Computed values

| Compound | System | Theory | Remark | Formation energy (charge 0) [eV] | Formation energy (charge -2) [eV] |
|---|---|---|---|---|---|
| a-InGaZnO4:O_i | at a site where it rests at charge 0 as a peroxide ion, with O bonded to Ga at 1.86 Å, and O bonded to Zn at 2.01 Å, In at 2.15 Å, Fermi level at the conduction band minimum, against ½O2 | HISS | a learned potential made the glass; not checked against measurements, and a related check on crystals missed; one site in one model | 0.63 | -1.97 |